Calculated properties

Calculations on Br7CsHg3 in C2/m, #12 with r2SCAN+rVV10 yield a mean Bader basin volume V_Bader of Cs of 38.2 Å^3, a mean Bader basin volume V_Bader of Hg of 24.0 Å^3 and a mean Bader basin volume V_Bader of Br of 35.2 Å^3.
Calculations on CuInS3Zr in P21/m, #11 with r2SCAN yield a mean Bader basin volume V_Bader of Cu of 12.2 Å^3, a mean Bader basin volume V_Bader of In of 28.0 Å^3, a mean Bader basin volume V_Bader of Zr of 12.4 Å^3 and a mean Bader basin volume V_Bader of S of 26.5 Å^3.